Calculated properties

- MnKCs2F6 (space group I4/mmm): r2SCAN+U K/G 2.11, longitudinal acoustic velocity 3.86 km/s, transverse acoustic velocity 2.08 km/s, mean sound speed 2.32 km/s, characteristic Debye temperature Θ 262 K, minimum lattice thermal conductivity 0.64 W/(m K)